First-principles data

## K2CaZnF6 in Fm-3m
PBEsol results
remark: doubtful
reciprocal of the direction-averaged inverse hole effective mass: 1.928 m₀

## ZnLi2SiSe2S2 in No. 5
optPBE-vdW results
reciprocal of the direction-averaged inverse hole effective mass: 0.988 m₀

## GaInMgTe2S2 in No. 1
r²SCAN results
reciprocal of the direction-averaged inverse hole effective mass: 0.415 m₀

## ZnIn2SiO6 in R3
rMS-RPBEl results
reciprocal of the direction-averaged inverse hole effective mass: 2.386 m₀

## YSeF in No. 186
SCAN results
reciprocal of the direction-averaged inverse hole effective mass: 1.637 m₀

## ThCdRb2Se4 in No. 10
PBEsol results
reciprocal of the direction-averaged inverse hole effective mass: 0.625 m₀
G_Hill: 14.70 GPa
isotropic Young's modulus in the Voigt–Reuss–Hill (VRH) scheme: 38.69 GPa
Poisson's ratio (Voigt–Reuss–Hill average): 0.316
polycrystalline longitudinal sound velocity: 3.107 km s⁻¹

## BaSeCl in No. 71
M11-L results
reciprocal of the direction-averaged inverse hole effective mass: 1.874 m₀

## CdNa2GeSe3S in No. 8
vdW-DF3-opt1 results
reciprocal of the direction-averaged inverse hole effective mass: 0.777 m₀
mixing energy relative to Na2CdGeSe4 and Na2CdGeS4 in the I-42m structure: 2.848 meV per atom

## CaLiCl3 in No. 161
PBEsol results
reciprocal of the direction-averaged inverse hole effective mass: 1.283 m₀
G_Hill: 13.05 GPa
isotropic Young's modulus in the Voigt–Reuss–Hill (VRH) scheme: 33.88 GPa
c11: 47.00 GPa
c12: 23.04 GPa
c13: 18.50 GPa

## BaSrSi8O18 in P312
r²SCAN results
reciprocal of the direction-averaged inverse hole effective mass: 2.026 m₀
max. Γ phonon freq. (computed cell): 1179 cm⁻¹
mixing energy relative to BaSi4O9 and SrSi4O9 in the P-6c2 structure: 1.641 meV per atom

## PbB2SnO6 in No. 148
r²SCAN results
reciprocal of the direction-averaged inverse hole effective mass: 1.891 m₀

## Sr2Zn2BiSbF2 in P4mm
HSE06 results
remark: doubtful
reciprocal of the direction-averaged inverse hole effective mass: 0.261 m₀

## BiYMg2O6 in No. 146
vdW-DF3-opt2 results
remark: doubtful
reciprocal of the direction-averaged inverse hole effective mass: 3.406 m₀

## Th4N4BrF3 in No. 107
r2SCAN+SOC results
remark: doubtful
reciprocal of the direction-averaged inverse hole effective mass: 1.204 m₀

## In3AlGeO8 in No. 8
PBEsol results
reciprocal of the direction-averaged inverse hole effective mass: 1.749 m₀
G_Hill: 49.48 GPa
isotropic Young's modulus in the Voigt–Reuss–Hill (VRH) scheme: 129.7 GPa
Poisson's ratio (Voigt–Reuss–Hill average): 0.310
polycrystalline longitudinal sound velocity: 5.487 km s⁻¹

## MgCdSSe in P63mc
BEEF-vdW results
reciprocal of the direction-averaged inverse hole effective mass: 0.395 m₀

## AgPO3 in No. 12
optB88-vdW results
reciprocal of the direction-averaged inverse hole effective mass: 1.111 m₀

## Rb3FrBr4 in No. 65
r²SCAN results
remark: doubtful
reciprocal of the direction-averaged inverse hole effective mass: 1.678 m₀

## Na3LiI4 in No. 121
MS-B86bl results
reciprocal of the direction-averaged inverse hole effective mass: 1.412 m₀

## Ca4SeTe3 in No. 65
TASK results
reciprocal of the direction-averaged inverse hole effective mass: 0.428 m₀

## InKSi in No. 187
GAM results
reciprocal of the direction-averaged inverse hole effective mass: 0.482 m₀
G_Hill: 17.10 GPa
isotropic Young's modulus in the Voigt–Reuss–Hill (VRH) scheme: 42.05 GPa
c11: 90.08 GPa
c12: 26.95 GPa

## SnThNa2S4 in No. 10
vdW-DF-cx results
reciprocal of the direction-averaged inverse hole effective mass: 0.772 m₀

## Be2Br3I in Cm
r2SCAN+D3(BJ) results
reciprocal of the direction-averaged inverse hole effective mass: 2.666 m₀

## GaAl2B2P5 in R3m
mTASK results
reciprocal of the direction-averaged inverse hole effective mass: 0.366 m₀